Simulation summary

amorphous In2O3, O atom (bonded to 3 In; 2.88 Å from the defect) at an O vacancy (charge +2; the missing O was bonded to 4 In; nearest metals In at 2.2 Å, In at 2.6 Å, In at 2.7 Å, In at 2.8 Å and In at 3.6 Å)
functional: HSE06 on r²SCAN geometries
remark: such values missed their lab check; a learned potential made the glass; includes a lasting rearrangement of the glass
oxygen-17 quadrupolar coupling C_Q: 6.00 MHz

Al(CH₃)₂Cl* → Al(CH₃)₂* + Cl* on I-precovered Al/Sc-terminated Al₃Sc(111) (5.2 I/nm²), periodic surface cell of 1.16 square nanometres
functional: harmonic transition-state theory on RPBE//rev-vdW-DF2
remark: the saddle has no imaginary mode on a rigid slab; any barrier to entering the layer is left out; may be too fast, as any rise to the separated fragments isn't counted
common logarithm of the reaction probability per surface collision from the gas phase at 300 °C, layer blocking not included: -10.6

an As vacancy near the interface of HfO2 on Ga-terminated GaAs(001), 4.7 Å into the GaAs from interface 1, the upper cation-terminated (001) face of GaAs against HfO2, at a site bonded to 4 Ga
functional: TASK
remark: one site in one model; a metastable level in HSE06; not converged with the cell's size; the same calculation in HSE06 missed its lab check
Et − Ev (0/-1), GaAs: 0.66 eV

cubic gallium phosphide, interstitial calcium (Caᵢ) diffusion, path: the lowest for long-range travel, charge +2
functional: HSE06 hybrid DFT
remark: not checked against measurements
activation energy for migration: 1.58 eV
migration volume (positive if pressure raises the barrier): 6.4 Å3
slope of migration energy vs. tensile biaxial strain in the (001) plane: -40 meV/%
min. dE_m/dε over orientations (uniaxial stress ∥ [110], tensile ε > 0): -74 meV/%
highest change in migration barrier per unit tensile strain over all orientations, uniaxial stress along [110]: 35 meV/%

gallium arsenide (F4̄3m, #216), ordered alloy with Si on 1 of 8 Ga sites, neutral Ga₇SiAs₈ supercell, space group F4̄3m, (111)[112̄] shear, all other stress components relaxed
functional: r2SCAN meta-GGA
remark: not checked against measurements; another distortion may set in much earlier; earlier instabilities weren't tested
theoretical strength in shear τth (first local maximum of the Cauchy stress): 5.73 GPa
critical engineering shear strain at the stress peak: 43.8 %
relative change in theoretical shear strength compared with the undoped material: -9.9 %

wurtzite GaN (P63mc), B on Ga's site next to Cd on Ga's site, charge 0, spin 1/2, about C1 symmetry, nucleus: B with 4 N at 1.61 to 1.67 Å, part of the defect, 1.61 Å from the atom with the most spin
functional: HSE06 hybrid DFT
remark: the sign means little, as η is near 1
boron-11 quadrupole coupling constant (QCC): -0.20 MHz
ηQ: 0.98

monoclinic hafnium oxide (P2₁/c, #14), Mg_Hf–Liᵢ complex, charge 0, spin 1/2, about C1 symmetry, nucleus: O with 3 Hf at 2.03 to 2.15 Å, 2.83 Å from the atom with the most spin
functional: r²SCAN on HSE06 geometries
remark: this charge is never the stable one; in a test radical the isotropic part was over 25% off the all-electron value
isotropic hyperfine parameter a for ¹⁷O: -8.45 MHz
A_dip(¹⁷O) (A∥ = A_iso + 2A_dip): -8.57 MHz

monoclinic ZrO2 (P21/c), C on O's site next to Ga on Zr's site, in its lowest form at each charge
functional: HSE06 hybrid DFT
remark: its two charges lie on unlike sites or axes; not checked against measurements
transition level ε(3−/+) measured from the VBM: 3.49 eV
pressure coefficient of ε(+1/-3) − EV: 11 meV/GPa
rate of change with pressure of EC − ET for the (+1/-3) level: -15 meV/GPa

H_i defect in amorphous In-Al-Zn oxide, cation ratio In:Al:Zn = 3:1:2, N = 154 atoms, sample 4, EF − E_CBM = 0, with respect to ½H₂
functional: HSE06 (relaxed in HSE06)
remark: a learned potential made the glass; not checked against measurements
defect formation energy at the lowest-energy site, q = +1: -1.17 eV
minimum formation energy across sites in the -1 charge state, excluding non-hydride configurations at -1: 0.81 eV

formation of V(BCl₂O)Cl₄ from VOCl₃ and BCl₃ via gas-phase addition
functional: PW6B95-D3(BJ)//ωB97X-D3(BJ)
remark: not checked against measurements
ΔHTS (298 K, singlet, step 2 of 2, vs. separated reactants): 43.6 kJ/mol

clean Ir(111), band of the scissor of CH2 bonded to C and Ir (mixed with the bend of CH bonded to two C and Ru; one mode per cell) at the reacting site after the step Ru(EtCp)2 → C14H17Ru* + H* (Ru(EtCp)2 dissociates at a C-H bond of an ethyl's CH3), slab model with a cell area of 1.0 nm²
functional: r²SCAN+rVV10
remark: the product may have lower forms
relative contribution of the named vibration to the band: 63 %

amorphous InGaZnO4 (cooled at 3 K/ps), nearest metal to an H on metal at interstitial H (charge -1)
functional: HSE06 on r²SCAN geometries
remark: such values missed their lab check; a learned potential made the glass; some sites include a lasting rearrangement of the glass; most sites probably have a lower form
absolute ⁷¹Ga C_Q (mean of 7 sites where that metal is Ga): 14.5 MHz
smallest magnitude of the ⁷¹Ga quadrupole coupling constant C_Q over 7 sites where the metal is Ga: 7.2 MHz
max abs(C_Q) of ⁷¹Ga for 7 sites with Ga as that atom: 27.9 MHz
1σ variability of the ⁷¹Ga QCC magnitude (C_Q) among 7 Ga sites: 7.4 MHz

sphalerite (zinc sulfide), Ag_Zn–V_Zn complex, most stable configuration of each charge state
functional: HSE06 hybrid DFT
remark: not checked against measurements
lowest diagonal component of the elastic dipole tensor in its principal axes, for charge state -1 and a Fermi level at the valence band edge (positive if it swells the crystal): -3.6 eV
middle eigenvalue of the elastic dipole tensor, charge state -1, EF at the valence band maximum (positive for lattice expansion): 4.7 eV
highest elastic dipole principal value for the defect with charge -1, Fermi level at the top of the valence band (expansion positive): 5.7 eV

CHOH on Mo(110) with 7.1 preadsorbed CO per nm², periodic surface cell of 1.12 square nanometres
functional: optB88-vdW//rev-vdW-DF2
remark: the same calculation in rev-vdW-DF2 missed its lab check on clean surfaces
formation energy (gas-phase references: CH₄, H₂O, H₂): 1.10 eV

niobium trialuminide (I4/mmm, #139), D0₂₂, shear (110)/[11̄1], all other stress components relaxed
functional: RPBE
remark: not checked against measurements
critical engineering shear strain at the stress peak: 22.5 %

P substituting for Ni at the Si-terminated NiSi₂(111)/N-terminated TiN(111) coincidence interface, solute coverage 1 atom per 0.88 nm², 7:12 coincidence cell, 10.9° rotation, TiN strained -2.8% and -2.8%
functional: DFT (PBEsol)
remark: not checked against measurements; an idealized interface, with no sites tried inside the TiN
ΔE_seg for the lowest-energy segregation site, bulk NiSi₂ substitutional reference (negative = attractive): -2.26 eV

gaseous Ir(acac)(C2H4), name: (acetylacetonato)(ethylene)iridium
functional: binary-encounter-Bethe (BEB) theory on G0W0 levels//ωB97X-D3(BJ)
remark: not checked against measurements
σ_ion (total, electron impact, 8 eV): 0.405 Å²
σ_ion (total, electron impact, 10 eV): 1.89 Å²
σ_ion (total, electron impact, 12 eV): 3.76 Å²
σ_ion (total, electron impact, 15 eV): 7.06 Å²
σ_ion (total, electron impact, 20 eV): 13.5 Å²
σ_ion (total, electron impact, 30 eV): 22.4 Å²

CH3CH(CH3)NH adsorbed on Al-terminated Ni2Al3(10-11)
functional: rev-vdW-DF2
Bader charge on the adsorbate (net): -0.89 e
ΔΦ upon adsorption (1 adsorbate per 1.21 nm²): -0.41 eV
highest harmonic wavenumber of the adsorbate: 3274 1/cm

amorphous In-Ga-Zn oxide (In:Ga:Zn = 4:1:1), O atom (bonded to 3 In and 1 Zn at 2.11 to 2.18 Å), defect-free, quenched sample 7
functional: HSE06 on r²SCAN geometries
remark: such values missed their lab check; a learned potential made the glass
oxygen-17 quadrupolar coupling C_Q: -1.76 MHz

low-cristobalite SiO₂(101) with 4.9 single silanol groups per square nanometre, reaction O-Sb(OEt)2* + Te(SiMe3)2 → O-Sb(OEt)(Te(SiMe3))* + SiMe3(OEt) (ligand swap with a co-reactant; following O-H* + Sb(OEt)3 → O-Sb(OEt)2* + EtOH; the grafted Sb is bonded to one O of the surface), 1.63 nm² simulation cell
functional: HSE06-D3(BJ)//r²SCAN+rVV10
remark: not checked against measurements
activation energy with respect to the adsorbed reactant: 0.93 eV
ΔETS with reactants at infinite separation as reference: 0.00 eV
ΔE‡_rev (adsorbed products): 0.84 eV

the gas-phase protolysis WO(CH3O)3Cl + CH3OH → WO(CH3O)4 + HCl
functional: transition-state theory with Eckart tunneling on r²SCAN-D4//ωB97X-D3(BJ)
remark: the same calculation in ωB97M-V missed its lab check on rates
log₁₀[k∞(100 °C)/(cm³ molec⁻¹ s⁻¹)]: -14.2
log₁₀[k∞(200 °C)/(cm³ molec⁻¹ s⁻¹)]: -14.2
log₁₀[k∞(300 °C)/(cm³ molec⁻¹ s⁻¹)]: -14.3
log₁₀[k∞(400 °C)/(cm³ molec⁻¹ s⁻¹)]: -14.3

amorphous In-Ga oxide (In:Ga = 1:1), O atom (bonded to 2 In and 1 Ga; 2.87 Å from the defect) at an O vacancy with one H 2.6 Å away (charge -1; as H on metal; the missing O was bonded to 2 In and 1 Ga; the metals nearest to the vacant site are Ga at 1.6 Å, In at 1.9 Å, In at 2.0 Å, Ga at 3.6 Å and In at 3.7 Å)
functional: LAK on r²SCAN geometries
remark: such values missed their lab check; a learned potential made the glass; metals trap two of the electrons, and in HSE06 such forms are almost never as stable as charge +1
oxygen-17 quadrupolar coupling C_Q: 4.35 MHz

clean Ag(111), ordered monolayer of the carboxylic acid C8H8O2 (R-COOH → RCOO* + ½ H2, R = benzyl)
functional: r²SCAN+rVV10 on rev-vdW-DF2 geometries
remark: not checked against measurements; a small difference, which magnifies errors
ΔE_rxn per additional molecule for a coverage change from 3.47 to 3.97 nm⁻² (exothermic if negative): -0.5 eV
ΔE_rxn per additional molecule for a coverage change from 3.97 to 4.63 nm⁻² (exothermic if negative): -0.8 eV

metathesis reaction TiI₄ + GeH₄ → TiHI₃ + GeH₃I in the gas phase
functional: transition-state theory with Eckart tunneling on CCSD(T)//ωB97X-D3(BJ)
remark: not checked against measurements; its basis overbinds saddles with such heavy atoms, so the barrier is probably too low
log₁₀[k∞(100 °C)/(cm³ molec⁻¹ s⁻¹)]: -30.6
log₁₀[k∞(200 °C)/(cm³ molec⁻¹ s⁻¹)]: -26.7
log₁₀[k∞(300 °C)/(cm³ molec⁻¹ s⁻¹)]: -24.2
log₁₀[k∞(400 °C)/(cm³ molec⁻¹ s⁻¹)]: -22.4